compound, space group, method, result
ordered Ta0.5Nb0.5C, "Pmma, orthorhombic", PBEsol, crystal density 11.29 g cm⁻³; nearest-neighbor distance averaged over all atoms 2.221 Å; a 5.314 Å; b-axis length 3.086 Å; unit cell dimension c 5.345 Å; C-site bond length averaged over the 6 nearest neighbours 2.222 Å
AgSi4, "Fmmm, orthorhombic", PBEsol, crystal density 4.223 g cm⁻³; nearest-neighbor distance averaged over all atoms 2.408 Å; a 4.913 Å; b-axis length 6.092 Å; unit cell dimension c 11.57 Å; Ag-site bond length averaged over the 8 nearest neighbours 2.891 Å
Al2ZnSiN4, "Pm, monoclinic", PBEsol, crystal density 4.051 g cm⁻³; nearest-neighbor distance averaged over all atoms 1.813 Å; a 4.997 Å; b-axis length 3.059 Å; unit cell dimension c 5.456 Å; β angle of the conventional unit cell 90.30 degrees
Sn2Cu3Pd3, "Pmm2, orthorhombic", PBEsol, crystal density 10.45 g cm⁻³; nearest-neighbor distance averaged over all atoms 2.704 Å; a 4.372 Å; b-axis length 5.664 Å; unit cell dimension c 4.796 Å; Pd-site bond length averaged over the 12 nearest neighbours 2.762 Å